PdCo2Pt5Ni2 (P2/m)
functional: vdW-DF2
calculated band gap: 0.00 eV

Ge₄SnSe₂Te₃ (R3m)
functional: HSE06 hybrid DFT
calculated band gap: 0.42 eV

Li₂MnSiSe₄ (I4̄2m), +2.25% biaxial strain in the (001) plane, other dimensions held
functional: HSE06 hybrid DFT
calculated band gap: 2.97 eV

Ru6Ag6CuNi3 (Fmm2)
functional: r2SCAN+SOC
calculated band gap: 0.00 eV

WMoTe₄ (Amm2)
functional: HSE06 hybrid DFT
calculated band gap: 1.39 eV

VGeO₄ (Pmmm)
functional: r2SCAN meta-GGA
calculated band gap: 0.00 eV

Ge₅SSe₄ (I4/m)
functional: r2SCAN meta-GGA
calculated band gap: 0.00 eV

HfSnS4 (C2/m)
functional: DFT-LDA
remark: doubtful: the gap is so narrow that the bands may be crossed or inverted
calculated band gap: 0.05 eV

PuAl (P4/mmm)
functional: r2SCAN meta-GGA
calculated band gap: 0.00 eV

Sn₃Bi₆Te₁₁Se (Cm)
functional: optB88-vdW
calculated band gap: 0.51 eV

Pb₃GeO₅ (P4̄3m)
functional: DFT (PBEsol)
calculated band gap: 1.50 eV

C₉H₅N (P1̄), -0.75% biaxial strain in the (001) plane
functional: HSE06+D3(BJ)
calculated band gap: 3.79 eV

Na2AuGaF6 (C2/m)
functional: HSE06 hybrid DFT
calculated band gap: 4.51 eV

Hf₄S₆SeTe (P3m1)
functional: HSE06 hybrid DFT
calculated band gap: 0.00 eV

Ga₂CS (I4̄2d), on the lattice of Al2CS
functional: HSE06 hybrid DFT
calculated band gap: 2.47 eV

Hf3Se5Te (R3)
functional: rev-vdW-DF2
remark: doubtful: the gap is so narrow that the bands may be crossed or inverted
calculated band gap: 0.14 eV

Pb₄SnS₄Te (I4mm), +1% uniaxial strain along [100], other dimensions held
functional: HSE06 hybrid DFT
calculated band gap: 0.86 eV

Sr₂BiSbO₆ (R3̄), at 12 GPa
functional: N12-SX
calculated band gap: 3.68 eV

Sc₂PAs (P6₃/mmc)
functional: HISS+SOC
calculated band gap: 0.00 eV

SrCuS₂ (P4/mmm)
functional: N12-SX
calculated band gap: 0.00 eV

L12 Pt₃Sn, +1% uniaxial strain along [111]
functional: HSE12s
calculated band gap: 0.00 eV

SnPb₄S₂Te₃ (I4mm), +1.6% biaxial strain in the (001) plane
functional: rSCAN
calculated band gap: 0.34 eV

thoreaulite (Ta₂SnO₆), +2% uniaxial strain along [010], other dimensions held
functional: r2SCAN+D3(BJ)-ATM
calculated band gap: 2.47 eV

La₃Al₁₅Zr₅O₃₇ (Cc)
functional: HSE06 hybrid DFT
remark: doubtful: the cells may differ in a second way, such as a distortion that only some of them made, so their differences needn't come from the stated change
calculated band gap: 5.46 eV

HfO₂ (Pbcn), +1.5% uniaxial strain along [001], other dimensions held
functional: r2SCAN meta-GGA
calculated band gap: 5.15 eV
measured: HfO2 (phase not stated): band gap 6.0 eV (gate oxide)

PrAgAl3 (I4mm), +1.5% biaxial strain in the (100) plane, other dimensions held
functional: DFT (PBEsol)
calculated band gap: 0.00 eV

Mg₃Sc₂Co₂ (C2/m)
functional: DFT-LDA
calculated band gap: 0.00 eV

NaAgI₆ (P1̄), +1.5% biaxial strain in the (001) plane
functional: LC-ωPBE
remark: doubtful: it relaxed to a cell whose proportions differ from the given one's by over 8%
calculated band gap: 5.44 eV

CdZnGeSe₄ (I4̄), -3% biaxial strain in the (001) plane
functional: DFT (PBEsol)
calculated band gap: 0.81 eV

Mg₃Hg₂Se₅ (R3m), on the lattice of Cd3Hg2Se5
functional: HSE06 hybrid DFT
calculated band gap: 0.91 eV

CsLiZnS₂ (I4̄m2)
functional: HSE06 hybrid DFT
calculated band gap: 3.72 eV

RuCu₄Ag₄ (I4/mmm)
functional: SOGGA11
calculated band gap: 0.00 eV